Computed values

| Crystal | Space group | Theory | Excess of the least direct gap over the band gap by DD-r2SCANH [eV] |
|---|---|---|---|
| NaVO3 | R3c | DD-r2SCANH | 0.19 |
| AlCuS2 | Pmc21, #26 | DD-r2SCANH with spin-orbit coupling | 0.00 |
| Be2GeS4 | I-4, #82 | DD-r2SCANH with spin-orbit coupling | 0.48 |
| CaTiO3 | Pna21 | DD-r2SCANH | 0.07 |
| RhGaZnO4 | Imma, #74 | DD-r2SCANH with spin-orbit coupling | 0.00 |
| ZrSe2O6 | P21/c, #14 | DD-r2SCANH with spin-orbit coupling | 0.00 |
| MgMoO4 | C2/m | DD-r2SCANH with spin-orbit coupling | 0.00 |
| YMg(CN2)N | R3m | DD-r2SCANH with spin-orbit coupling | 0.51 |
| WMgYLiN4 | Pna21, #33 | DD-r2SCANH with spin-orbit coupling | 0.26 |
| VNbO5 | P4, #75 | DD-r2SCANH with spin-orbit coupling | 0.07 |
| GeSi | P63mc, #186 | DD-r2SCANH with spin-orbit coupling | 0.24 |
| VOF3 | P-421m, #113 | DD-r2SCANH | 0.00 |